Computed values

| Crystal | Symmetry | Method | Result |
|---|---|---|---|
| Ba4Pt2Ga3 | C2/m | r2SCAN meta-GGA | 450 nm reflectance 40 %; 550 nm reflectance 52 %; 633 nm reflectance 53 %; 650 nm reflectance 54 % |
| Zn<sub>3</sub>Fe<sub>9</sub>(PO<sub>4</sub>)<sub>8</sub> | P-1 | r²SCAN+U | mean atomic volume 11.6 Å^3/atom |
| LiGaSiO<sub>4</sub> | Pna2<sub>1</sub> | r²SCAN shifted to the HSE06 gap | optical absorption edge at 1 μm⁻¹ (direct transitions only) 6.77 eV; calculated offset of the absorption onset above the band gap 0.54 eV; optical absorption edge at 10 μm⁻¹ (direct transitions only) 7.31 eV; absorption coefficient at 589 nm from direct transitions 0.00 per μm; η<sub>max</sub> of an ideal 0.5 μm thick solar cell (direct transitions only) 0.0 % |
| CaFe<sub>6</sub>Ge<sub>6</sub> | P6/mmm | r2SCAN meta-GGA | color coordinate L* 76; CIELAB a* 0.00; CIELAB b* 2; C* 2 |
| Zr2Zn16Ga | R3m | r2SCAN meta-GGA | interband ε<sub>2</sub> at 0.5 eV 49; interband ε<sub>2</sub> at 0.75 eV 47; interband ε<sub>2</sub> at 1 eV 36; interband ε<sub>2</sub> at 1.25 eV 32; interband ε<sub>2</sub> at 1.5 eV 29; interband ε<sub>2</sub> at 2 eV 28 |
| K<sub>2</sub>Co(H<sub>2</sub>P<sub>2</sub>O<sub>7</sub>)<sub>2</sub>·2H<sub>2</sub>O | P-1 | r²SCAN+U | depth of the other spin channel's band edge below the valence band maximum 0.55 eV; absolute difference between majority- and minority-spin CBM energies 0.91 eV |
| YBiF6 | Fm-3m | r2SCAN meta-GGA | 2p-projected electron count per F site in the occupied bands 5.6; occupied F 2p band center relative to the valence band maximum -2.51 eV |
| TbCrO3 | Pnma | r²SCAN+U | M<sub>tot</sub> (excl. 4f) 0.00 μB per formula unit |
| Ta<sub>2</sub>MnRh<sub>9</sub> | P4/mmm | r2SCAN meta-GGA | enthalpy of formation -0.50 eV per atom |
| Sc<sub>2</sub>NiPdC | P4/mmm | r2SCAN meta-GGA | average Bader volume of Sc 10.6 Å³; average Bader volume of Ni 14.7 Å³; average Bader volume of Pd 26.4 Å³; average Bader volume of C 12.5 Å³ |
| SbSiSe3 | R-3 | r²SCAN+rVV10 | B<sub>0</sub> 29 GPa |
| Sr<sub>2</sub>NpPuO<sub>6</sub> | P2<sub>1</sub>/c | HSE06 hybrid DFT | calculated min. direct gap 2.44 eV |
| Ba2MgSi2O7 | C2/c | r2SCAN meta-GGA | bulk modulus divided by modulus of rigidity 2.22; P-wave velocity V<sub>P</sub> 5.50 km s⁻¹; transverse speed of sound 2.92 km s⁻¹; average speed of sound 3.26 km s⁻¹; characteristic Debye temperature Θ 395 K; minimum phonon thermal conductivity 1.0 W/(m K) |
| CdAt | P-3m1 | r²SCAN+rVV10 shifted to the HSE06 gap | calculated offset of the absorption onset above the band gap 0.10 eV; optical absorption edge at 10 μm⁻¹ (direct transitions only) 2.85 eV; absorption coefficient at 589 nm from direct transitions 2.3 per μm; η<sub>max</sub> of an ideal 0.5 μm thick solar cell (direct transitions only) 26.5 % |
| CsRb(BH4)2 | P-3m1 | r2SCAN meta-GGA | effective mass of electrons in the (001) plane 0.69 m_0; effective electron mass in the c direction 0.57 m_0 |
| CsCuPuS3 | Cmcm | r²SCAN+rVV10 | E_above_hull 0.0 meV per atom; cohesive energy 4.50 eV per atom; ρ 5.75 g/cm3; formation energy with SOC -1.536 eV per atom |